MnFeAl in P63/mmc (double counting: fixed, bands: r2scan, kelvin: 600) was studied in r2SCAN+DMFT at 600 K with a fixed double counting, where its magnetic-ion contribution to the states at the poorer edge of the DMFT gap (0 if there is no gap or a wide band sets it) equals 0.00 %.

The (11-23) surface of Ca3(AsO4)2 in R-3m was studied in r2SCAN+rVV10, where its VBM depth below vacuum equals 6.6 eV.